First-principles data

With PET-OMAD-S (machine-learned potential), we obtain for Ba2Zn2In (C2/c, #15) an atomic volume of 29.5 Å3/atom.

With GLLB-SC, we obtain for wurtzite GaP (P63mc) (at 6 GPa) a harmonic average of the effective mass of holes over crystal directions of 0.321 m_e. Experimentally, GaP (zincblende, F-43m) at ambient pressure has a hole mass of 0.5 m_e (300 K).

Calculations on LuAgS2 (I4_1md, #109) with PET-OMat-S (machine-learned potential) (remark: without LO-TO splitting) yield a highest phonon wavenumber at q = 0 (without LO–TO splitting) of 287 cm-1.

With PET-OMat-S (machine-learned potential), we obtain for Fe3IrN (Pm-3m, #221) a longitudinal sound speed in the polycrystalline material of 4.745 km s⁻¹, a polycrystalline transverse sound velocity of 2.413 km s⁻¹ and a Debye temperature ΘD from the average sound velocity of 358.0 K.

Calculations on Ag4Ga4S6TeSe (P1, #1) with PET-MAD-S 1.6 (machine-learned potential) yield a G_Hill of 16.94 GPa, a Hill-averaged Young's modulus of 46.03 GPa, a Poisson's ratio νH in the Hill approximation of 0.359, a longitudinal sound speed in the polycrystalline material of 3.912 km s⁻¹, a polycrystalline transverse sound velocity of 1.835 km s⁻¹ and a Debye temperature ΘD from the average sound velocity of 216.6 K.

With HSE06 hybrid DFT, we obtain for Hg3STe2 (C2, #5) (C2 atomic arrangement with 48% mixed pairs) a formation energy per atom of -0.19 eV per atom.

With MACE-MPA-0 (machine-learned potential), we obtain for Sc4PtNi2Ge (R-3m, #166) a C44 of 23.15 GPa, a Poisson's ratio νH in the Hill approximation of 0.367, a longitudinal sound speed in the polycrystalline material of 4.542 km s⁻¹, a polycrystalline transverse sound velocity of 2.079 km s⁻¹ and a Debye temperature ΘD from the average sound velocity of 270.7 K.

With EAM (force field), we obtain for W2Cu5Pt7Pd2 (I-42m) (remark: without LO-TO splitting) a highest phonon wavenumber at q = 0 (without LO–TO splitting) of 216 cm-1.